We ran r2SCAN+rVV10//rev-vdW-DF2 on the reaction Ir(EtCp)(chd)* → Ir(cyclo[C(CHCH3)CHCHCHCH])(chd)* + H* on Ir(111) precovered with 3.7 NH per nm² (1.61 nm² cell, chd: 1,3-cyclohexadiene) (remark: the same calculation in rev-vdW-DF2 missed its lab check on clean surfaces' barriers; the layer has a lower arrangement that the search missed; the search may have missed a lower arrangement of the layer; any barrier to entering the layer is left out) and found that its apparent activation energy relative to the gas-phase reactant is -0.12 eV.

We ran rev-vdW-DF2 on CH3CH2I(ads) → C2H5(ads) + I(ads) on Ru(0001) at an O precoverage of 9.8 nm⁻² (surface cell area 1.02 nm²) (remark: this method missed its lab check on clean surfaces' barriers; a structure isn't fully relaxed; any barrier to entering the layer is left out) and found that its apparent activation energy relative to the gas-phase reactant is -0.53 eV.

When CH3CH(CH3)OH* decomposition to CH3CH(CH3)O* and H* on the (110) face of molybdenum carrying 2.3 acetylacetonate groups per square nanometer (1.75 nm² cell, acac: acetylacetonate) is calculated with RPBE//rev-vdW-DF2 (remark: the layer has a lower arrangement that the search missed; any barrier to entering the layer is left out), the apparent activation energy relative to the gas-phase reactant is 0.94 eV.

We ran r2SCAN+rVV10//rev-vdW-DF2 on HCHO(ads) → HCO(ads) + H(ads) on Rh(111) at a Cl precoverage of 6.0 nm⁻² (surface cell area 1.01 nm²) (remark: the same calculation in rev-vdW-DF2 missed its lab check on clean surfaces' barriers; any barrier to entering the layer is left out; the slab's lower magnetic state isn't used) and found that its apparent activation energy relative to the gas-phase reactant is -0.67 eV.